Holes in LaAgTiO4 (P4/nmm) was studied in HSE06+SOC, where its Seebeck coefficient S at T = 900 K and doping concentration 1e+18 cm⁻³ equals 840 μV K⁻¹, its Seebeck coefficient S at T = 900 K and doping concentration 1e+19 cm⁻³ equals 642 μV K⁻¹, its Seebeck coefficient S at T = 900 K and doping concentration 1e+20 cm⁻³ equals 444 μV K⁻¹ and its Seebeck coefficient S at T = 900 K and doping concentration 1e+21 cm⁻³ equals 251 μV K⁻¹.